{"compound": "OH⁻ attack on the H-rich nitride or polysilazane model cluster SiH(NH₂)₂-NHSiH₃ in water with rupture of the Si–N bond", "system": "plus 3 explicit H2O, etchant conc. 1 M, proceeding associatively", "method": "ωB97M-V/C-PCM//B3LYP-D4", "remark": "this method missed its lab check", "Gibbs energy of the product complex relative to the separated reactants (25 °C) [kJ/mol]": -19.2}
{"compound": "H-Si(111) surface with each top Si atom singly terminated", "system": "etch step (*Si)GeF3 + H2O(g) → *SiH + GeF3(OH)(g) (H2O breaking the last Ge-Si back bond), 1.15 nm² supercell", "method": "HSE06-D3(BJ)//r2SCAN+rVV10", "remark": "not checked against measurements", "adsorption energy before reaction (negative if bound) [eV]": -0.25, "reaction energy (from the separated reactants to the separated products) [eV]": 0.66, "reaction energy (from the separated reactants to the adsorbed products, before desorption) [eV]": 0.35, "desorption energy of the gaseous product [eV]": 0.31}
{"compound": "glassy SiO₂", "system": "one Ar atom, at rest in the lowest-energy site of one cell, centered 3.05 Å from the nearest atom of the pristine glass, shortest contact Ar–O 3.10 Å", "method": "r2SCAN+rVV10", "remark": "a learned potential made the glass", "Bader charge of Ar [e]": 0.00, "largest displacement of an atom of the glass [Å]": 0.06, "strain energy of the glass [eV]": 0.01}
{"compound": "CO⁺ + TaF₅ + 2e⁻ fragmentation channel of gas-phase TaF₅(CO) under electron impact", "method": "r2SCAN-D4//ωB97X-D3(BJ)", "remark": "not checked against measurements", "thermochemical threshold energy at 0 K [eV]": 14.24}
{"compound": "monoclinic hafnium(IV) oxide", "space_group": "P2₁/c", "system": "iron replacing hafnium, charge 0, spin 2, about C1 symmetry, nucleus: Hf with 7 O at 2.04 to 2.23 Å, 3.13 Å from the atom with the most spin", "method": "PBEsol on HSE06 geometries", "remark": "hardly checked against measurements for such a metal; the ground state is unsure; the isotropic part lacks core polarization", "isotropic ¹⁷⁷Hf hyperfine coupling a [MHz]": 5.20, "axial ¹⁷⁷Hf hyperfine coupling b (A∥ = a + 2b) [MHz]": 0.62}
{"compound": "splitting of adsorbed CH into C and H adatoms on Al/Ni-terminated NiAl(110)", "method": "rev-vdW-DF2", "remark": "this method missed its lab check", "activation barrier from the adsorbed reactant [eV]": 1.14}
{"compound": "hexagonal close-packed elemental ruthenium", "system": "vacancy-mediated tungsten diffusion on the ruthenium sublattice, path: the lowest for long-range travel", "method": "RPBE", "remark": "a rival form or path lies close; the same calculation in PBEsol missed its lab check", "migration volume (positive if pressure raises the barrier) [Å³]": 3.0, "slope of the migration barrier with tensile biaxial strain in the (001) plane [meV/%]": -71, "slope of the migration barrier with tensile strain under uniaxial stress along [100] (minimum over orientations) [meV/%]": -57, "slope of the migration barrier with tensile strain under uniaxial stress along [100] (maximum over orientations) [meV/%]": 27}
{"compound": "dissociation step CN(a) → C(a) + N(a) on Rh(111) with a pre-existing adlayer of 4.0 C atoms per nm²", "system": "1.01 nm² surface supercell", "method": "r2SCAN+rVV10//rev-vdW-DF2", "remark": "not checked against measurements; the layer rearranges into a higher form than its reference, and a lower one may exist; the slab's lower magnetic state isn't used", "reaction energy (each species adsorbed separately) [eV]": 0.25}
{"compound": "single Mg interstitial in densified amorphous SiO₂", "system": "charge: +2, configurational average over supercells", "method": "PBEsol on r2SCAN geometries", "remark": "not checked against measurements; the glass is a bond-switching model", "barrier to migrate 10 Å from its lowest site [eV]": 1.23}
{"compound": "isolated neutral Si–Cs diatomic system", "system": "lowest potential curve found, separated-atom asymptote set to zero", "method": "scalar-relativistic ωB97M-V", "remark": "not checked against measurements", "interaction energy (2 Å apart) [eV]": 3.476, "interaction energy (2.2 Å apart) [eV]": 1.280, "interaction energy (2.4 Å apart) [eV]": 0.172, "interaction energy (2.6 Å apart) [eV]": -0.615, "interaction energy (2.8 Å apart) [eV]": -1.244}
{"compound": "amorphous TiO₂ with 4.1 OH/nm²", "system": "reaction O-H* + HfCpCl3 → O-Hf(C5H5)Cl2* + HCl (HfCpCl3 = trichloro(cyclopentadienyl)hafnium), 1.46 nm² surface unit cell", "method": "ωB97M-V//r2SCAN+rVV10", "remark": "not checked against measurements; one patch of a glass that a learned potential made", "reaction energy (from the separated reactants to the adsorbed products) [eV]": -1.41, "reaction energy (from the separated reactants to the separated products) [eV]": -0.85, "desorption energy of the gaseous product [eV]": 0.56}
{"compound": "non-crystalline In₂O₃", "system": "In atom (bonded to 6 O at 2.10 to 2.27 Å), quenched, defect-free, sample ID 1", "method": "DFT-r2SCAN", "remark": "such values missed their lab check, which had only other elements; a learned potential made the glass", "quadrupole coupling C_Q of ¹¹⁵In [MHz]": -78, "field-gradient asymmetry η": 0.30}
{"compound": "interstitial H in a non-crystalline In-Ga-Zn mixed oxide (In:Ga:Zn = 3:2:1 by moles of metal)", "system": "charge state +1, H forms a hydroxyl on an O with two Zn neighbours (1.97, 2.16 Å) and one In (2.22 Å), nearest other O 1.86 Å from H", "method": "DFT-r2SCAN", "remark": "a learned potential made the glass; this method's wavenumbers just missed their lab check", "harmonic O-H stretch wavenumber [cm-1]": 3349, "O-H bond length [Å]": 0.984, "Bader charge of H [e]": 0.60}
{"compound": "freestanding (100)-oriented ZrO₂ thin film 6 cation layers thick, cut from the ferroelectric orthorhombic Pca2_1 phase", "system": "polar axis c, 1×2 cell, bare, doped with 1 Ti for Zr per 51 Å² cell, dopants in the middle layers", "method": "r2SCAN+rVV10", "remark": "not checked against measurements; includes the doped film's leaving its phase; the k-mesh can miss a band edge", "ionisation energy (face with the higher vacuum level) [eV]": 7.55, "ionisation energy (face with the lower vacuum level) [eV]": 7.49, "electron affinity (face with the higher vacuum level) [eV]": 4.08, "electron affinity (face with the lower vacuum level) [eV]": 4.02, "calculated band gap (counting any surface states) [eV]": 3.5}
{"compound": "monoclinic ZrO2", "space_group": "P21/c", "system": "Ru on Zr's site, net spin 1 μB at charge -1 and 0 μB at charge -2", "method": "HISS", "mass-weighted displacement ΔQ between the charge states (-1/-2) [amu^½ Å]": 1.65, "largest displacement of an atom between the charge states (-1/-2) [Å]": 0.13}
{"compound": "amorphous InGaZnO₄ generated with a cooling rate of 270 K/ps", "system": "In atom (bonded to 5 O and 1 H; to 6 O without the defect; 2.04 Å from the defect) at an O vacancy holding one H (charge +1; as H on metal; the missing O was bonded to 2 In and 2 Zn; nearest metals Zn at 1.7 Å, Zn at 2.0 Å, In at 2.1 Å, In at 3.0 Å and In at 3.5 Å)", "method": "DFT-r2SCAN", "remark": "such values missed their lab check, which had only other elements; a learned potential made the glass", "quadrupole coupling C_Q of ¹¹⁵In [MHz]": 266, "field-gradient asymmetry η": 0.14}
{"compound": "the gas-phase ion-pair formation e⁻ + B(NH3) → B⁻ + NH3⁺ + e⁻", "method": "B2GP-PLYP-D3(BJ)//ωB97X-D3(BJ)", "remark": "not checked against measurements; the neutral has a lower form", "thermochemical threshold energy at 0 K [eV]": 10.34}
{"compound": "perovskite SrTiO3 with 1 La for Sr and 1 Al for Ti in 8 formula units", "system": "one quasi-random cell, stress-free", "method": "HSE06 on r2SCAN+rVV10 geometries", "remark": "not checked against measurements", "energy relative to 0.875 perovskite SrTiO3 + 0.125 perovskite LaAlO3 [meV per formula unit]": 28.4}
{"compound": "amorphous Si₂N₂O slab bearing 1.7 NH₂, 3.4 OH and 3.4 NH per square nanometer of surface", "system": "band of the N-H stretch of hydrogen-bonded NH bonded to two Si (the lower in wavenumber of 2 such; one mode per cell), 1.2 nm² supercell", "method": "rev-vdW-DF2", "remark": "one small patch, and a learned potential made the glass", "mean length of the stretching bonds [Å]": 1.029}
{"compound": "gas-phase silylation Ir(acac)(cod) + SiH4 → Ir(SiH3)(cod) + Hacac", "system": "Hacac: acetylacetone (enol), acac: acetylacetonate, cod: 1,5-cyclooctadiene", "method": "transition-state theory with Eckart tunneling on r2SCAN-D4//ωB97X-D3(BJ)", "remark": "not checked against measurements; in ωB97M-V at 300 °C it's limited by the products' separation, so only an upper bound", "log10 of the rate constant in cm³ molecule⁻¹ s⁻¹ (100 °C, high-pressure limit)": -28.8, "log10 of the rate constant in cm³ molecule⁻¹ s⁻¹ (200 °C, high-pressure limit)": -23.9, "log10 of the rate constant in cm³ molecule⁻¹ s⁻¹ (300 °C, high-pressure limit)": -20.7, "log10 of the rate constant in cm³ molecule⁻¹ s⁻¹ (400 °C, high-pressure limit)": -18.5}
{"compound": "substitutional Y on the Hf site with a paired O vacancy at the 180° domain boundary on the (010) plane in polar Pca2₁ HfO₂", "system": "X2^- mode keeps its sign across the DW, polar layers unshifted, q = +1, pair at (0, 0, 0) and (-0.25, -0.25, 0.25) in the nonpolar reference cell, O_3c site, 1 pair/53 Å² of DW", "method": "r2SCAN on r2SCAN+rVV10 geometries", "remark": "not checked against measurements; uncorrected for its images' field, which can attract the wall", "size of its energy difference between the two domains [eV]": 0.107}
{"compound": "amorphous Al₂O₃ with 7.2 OH/nm²", "system": "hexafluoroacetylacetone (enol) adsorbed, 1.11 nm² surface unit cell", "method": "transition-state theory on ωB97M-V//r2SCAN+rVV10", "remark": "not checked against measurements; one patch of a glass that a learned potential made; the slab has a lower form", "Arrhenius activation energy of molecular desorption (250 °C) [eV]": 1.22, "log10 of the rate constant of molecular desorption in s⁻¹ (150 °C)": 4.5, "log10 of the rate constant of molecular desorption in s⁻¹ (250 °C)": 7.3, "log10 of the rate constant of molecular desorption in s⁻¹ (350 °C)": 9.2, "log10 of the rate constant of molecular desorption in s⁻¹ (450 °C)": 10.5}
{"compound": "NiCp(NO) adsorbed on Ni/Si-terminated NiSi(111)", "method": "rev-vdW-DF2", "remark": "this method missed its lab check on binding energies", "harmonic free energy of adsorption at 10 Pa (200 °C) [eV]": -1.43, "harmonic free energy of adsorption at 10 Pa (300 °C) [eV]": -1.16, "harmonic free energy of adsorption at 10 Pa (400 °C) [eV]": -0.88}
{"compound": "Ag_3 on single-layer MoS₂", "system": "unreacted with the surface", "method": "rev-vdW-DF2", "remark": "the same calculation in r2SCAN+rVV10 missed its lab check", "energy of the heaped or upright form less the flat-lying form [eV]": -0.28}